Computed values

With HSE06, we obtain for the Ge-Ca pair (GeGa–CaGa) in gallium nitride (GaN) (charge +1, spin 1/2, about C1 symmetry, nucleus: Ge with 4 N at 1.83 to 1.89 Å, part of the defect, 4.92 Å from the atom with the most spin) (remark: the isotropic part lacks core polarization) an isotropic hyperfine coupling A_iso of the ⁷³Ge nucleus of 0.11 MHz and an anisotropic ⁷³Ge hyperfine coupling constant b (A∥ = a + 2b) of -0.02 MHz.

With r2SCAN on HSE06 geometries, we obtain for the vacancy-S pair (VGe–SGe) in Ge (at the measured lattice, charge -1, spin 1/2, about Cs symmetry, nucleus: Ge with 4 Ge at 2.45 to 2.46 Å, 4.28 Å from the atom with the most spin, mean of 2 alike) (remark: probably depends on the cell's size; sensitive to the k-mesh; the isotropic part lacks core polarization) an isotropic hyperfine coupling A_iso of the ⁷³Ge nucleus of -5.45 MHz and an anisotropic ⁷³Ge hyperfine coupling constant b (A∥ = a + 2b) of -1.29 MHz.

Calculations on Ge-site Y (YGe) in rutile GeO2 (P4_2/mnm, no. 136) (charge 0, spin 1/2, about Cs symmetry, nucleus: Ge with 6 O at 1.79 to 1.93 Å, 1.93 Å from the atom with the most spin) with PBEsol on HSE06 geometries (remark: the isotropic part lacks core polarization) yield an isotropic hyperfine coupling A_iso of the ⁷³Ge nucleus of 6.00 MHz and an anisotropic ⁷³Ge hyperfine coupling constant b (A∥ = a + 2b) of 0.10 MHz.

Calculations on interstitial W (W_i) in zinc blende SiGe (an ordered alloy, charge +1, spin 1/2, about C3v symmetry, nucleus: Ge with 4 Si at 2.40 Å, 4.92 Å from the atom with the most spin) with PBEsol on HSE06 geometries (remark: sensitive to the k-mesh; the isotropic part lacks core polarization) yield an isotropic hyperfine coupling A_iso of the ⁷³Ge nucleus of -13.0 MHz and an anisotropic ⁷³Ge hyperfine coupling constant b (A∥ = a + 2b) of -2.46 MHz.

Calculations on the C-Ge pair (C_i–Ge_C) in diamond (C) (charge -1, spin 1/2, about Cs symmetry, nucleus: Ge with 5 C at 1.80 to 2.08 Å, part of the defect, 2.43 Å from the atom with the most spin) with PBEsol on HSE06 geometries (remark: the isotropic part lacks core polarization) yield an isotropic hyperfine coupling A_iso of the ⁷³Ge nucleus of -0.31 MHz and an anisotropic ⁷³Ge hyperfine coupling constant b (A∥ = a + 2b) of -0.10 MHz.

Calculations on Ge on Zr's site next to Ge on Zr's site in monoclinic ZrO2 (P21/c) (charge -1, spin 1/2, about C1 symmetry, nucleus: Ge with 3 O at 1.83 to 1.87 Å, part of the defect and with the most spin) with HSE06 (remark: this charge is never the stable one; the isotropic part lacks core polarization) yield an isotropic hyperfine coupling A_iso of the ⁷³Ge nucleus of -1028 MHz and an anisotropic ⁷³Ge hyperfine coupling constant b (A∥ = a + 2b) of -15.6 MHz.

Calculations on the Ge-Cl pair (GeAl–ClO) in sapphire (Al2O3) (charge -1, spin 1/2, about C1 symmetry, nucleus: Ge with 3 O at 2.01 to 2.10 Å and 1 Cl at 2.65 Å, part of the defect and with the most spin) with PBEsol on HSE06 geometries (remark: the isotropic part lacks core polarization) yield an isotropic hyperfine coupling A_iso of the ⁷³Ge nucleus of -9.11 MHz and an anisotropic ⁷³Ge hyperfine coupling constant b (A∥ = a + 2b) of -40.3 MHz.